When CH₂NC* → CHNC* + H* on Rh(111) is calculated with RPBE//rev-vdW-DF2, the E_a from the adsorbed reactant is 1.08 eV.
When conversion of the ring species cyclo[CH₂CH₂CH₂CH₂CHCH]* to cyclo[CH₂CH₂CH₂CHCHCH]* with release of H* onto Ir(111) is calculated with optB88-vdW//rev-vdW-DF2 (remark: the same calculation in rev-vdW-DF2 missed its lab check), the E_a from the adsorbed reactant is 0.39 eV and the E_TS − E(gas-phase reactant) is -0.89 eV.